{"compound": "wurtzite zinc(II) oxide", "space_group": "No. 186", "system": "(Cu_{Zn}–Ga_{Zn}) defect complex, in its lowest form at each charge", "method": "DD-r2SCAN", "remark": "not checked against measurements", "min eig(P_ij), elastic dipole tensor, q = +1, E_F − E_VBM = 0 (positive for expansion) [eV]": -1.1, "middle eigenvalue of the elastic dipole tensor, charge state +1, E_F at the valence band maximum (positive for lattice expansion) [eV]": 1.2, "elastic dipole tensor, max. principal value (q = +1, E_F at VBM, > 0 for expansion) [eV]": 2.3}
{"compound": "AlSc", "space_group": "No. 221", "system": "Sn_{Al} defect, rich limits set by the pure elements or spontaneous vacancies, ignoring other compounds", "method": "RPBE on r2SCAN geometries", "remark": "not checked against measurements", "solution energy of Sn under Sc-rich conditions, relative to bulk Sn [eV]": -0.71, "solution energy of Sn under Al-rich conditions, relative to bulk Sn [eV]": 0.15}
{"compound": "amorphous Ga-Zn oxide (Ga:Zn = 5:1)", "system": "O atom (neighbours Ga at 1.89 Å (which has 4 O), Ga at 1.91 Å (4 O), Ga at 1.91 Å (4 O)), defect-free, quenched sample 4, 1 eV broadening, energy scale calibrated to ZnO's measured peak", "method": "LAK with a full core hole on r2SCAN geometries", "remark": "not checked against measurements; a learned potential made the glass", "σ_peak (O K-edge absorption, 1st of 3 peaks) [Mb]": 1.64, "O K-edge XAS peak cross-section (peak 2 of 3) [Mb]": 1.09, "absolute height of the 3rd of 3 oxygen K-edge absorption peaks [Mb]": 0.39}
{"compound": "Ga-site Mg near the a-SiO2/a-InGaZnO4 interface", "system": "2.7 Å into the amorphous InGaZnO4 from interface 1", "method": "HISS", "remark": "one site in one model; a metastable level in HSE06; involves a charge at which the stack's own anions bond to each other; the same calculation in HSE06 missed its lab check", "trap energy E_T − E_V for the +1/0 transition, with respect to the a-InGaZnO4 valence band [eV]": 1.71}